Simulation summary

Calculations on pilsenite (Bi<sub>4</sub>Te<sub>3</sub>) with r²SCAN+D4 yield a shear elastic modulus of 20 GPa and a modulus of elasticity in tension of 51 GPa.
Calculations on La<sub>3</sub>ThP<sub>4</sub> [Pm-3m] (spin-orbit: if heavy) with Ziman's formula (on r²SCAN's electron-phonon coupling, with PBEsol's spin-orbit correction) yield a (1/ρ)(dρ/dT) of the phonon-limited resistivity at 300 K in r2SCAN with any SOC correction of 0.376 % per K.